Simulation summary

At the ωB97M-V/SMD//B3LYP-D4 level, aqueous HF2⁻ attack on the Si-H bond of the H-rich nitride or polysilazane model cluster SiH2(NH2)-H (3 added explicit waters, c(etchant) = 1 mol/L, associative path instead of the lowest path located) (remark: this method missed its lab check) shows an activation free energy at 25 °C (largest rise from the reactants or any earlier minimum) of 70.9 kJ mol⁻¹.
At the r²SCAN on HSE06 geometries level, a vacancy of O next to a vacancy of O in ZrSiO4 [I41/amd] (charge -3, spin 1/2, about C1 symmetry, nucleus: Si with 4 O at 1.59 to 1.64 Å, 3.21 Å from the atom with the most spin) (remark: the isotropic part lacks core polarization) shows a ²⁹Si isotropic hyperfine coupling constant of -17.7 MHz and an axial spin-dipolar term b of the ²⁹Si A-tensor (A∥ = a_iso + 2b) of -1.16 MHz.
According to PBE0-D3(BJ)/SMD//B3LYP-D4, Si–O bond cleavage in SiF3-OSiH3 (a cluster model of SiO2) by OH⁻ in aqueous solution (associative attack at 1 molar etchant, with 4 more water molecules included explicitly) (remark: this method missed its lab check) has a ΔG of TS5 (Si–O cleavage) vs. separated reactants at 25 °C of -16.7 kJ mol⁻¹ and a product-complex free energy at 25 °C, referenced to the free reactants of -61.7 kJ mol⁻¹.
At the r2SCAN level, 6.25 cat% Y-doped polar orthorhombic HfO2 (Pca21) with charge-compensating vacancies on 1.56% of the oxygen sites and dopants sequentially filling neighboring cation layers perpendicular to the c axis (homogeneous switching via polar/spacer layer exchange, stress-free Hf30Y2O63 cell) (remark: the same calculation in r2SCAN+rVV10 missed its lab check; another path to the same state is lower; real films switch at far lower fields) shows an Ec,int from the path's maximum slope, forward direction of 13.6 MV/cm and an intrinsic Ec from the steepest slope of the path (backward) of 12.9 MV/cm.